First-principles data

- CH3/I-functionalized Si(111) (CH3:I = 2:1, ε = +3%): PBEsol (remark: counted from the hydrogen-terminated face) added surface stress -0.262 N/m
- Si(111) terminated with 2/3 CN and 1/3 I: PBEsol (remark: counted from the hydrogen-terminated face) added surface stress -0.330 N/m
- ⅔ CH3 + ⅓ SiH3 on Si(111) at −2.5% strain: PBEsol (remark: counted from the hydrogen-terminated face) added surface stress -0.637 N/m
- Ge(111) surface with 2/3 ML of As and 1/3 ML of P at a strain of +0.7%: PBEsol (remark: counted from the hydrogen-terminated face) added surface stress 2.94 N/m
- ⅔ I + ⅓ F on Si(111) at −3% strain: our DFT code (LDA) (remark: counted from the hydrogen-terminated face) added surface stress -0.936 N/m
- −3% strained Si-terminated 3C-SiC(111) surface functionalized with ⅔ CN and ⅓ Br: VASP (PBE) (remark: counted from the hydrogen-terminated face) added surface stress -5.85 N/m
- ⅔ H + ⅓ F on diamond (111) at −1.5% strain: PBEsol (remark: counted from the hydrogen-terminated face) added surface stress 0.0505 N/m
- ⅔ F + ⅓ H on the Si face of 3C-SiC(111) at −1.5% strain: PBEsol (remark: counted from the hydrogen-terminated face) added surface stress -0.115 N/m